formula	space group	theory	atomic volume [Å³ per atom]
KMg5Sn2	Immm, no. 71	r2SCAN	27.4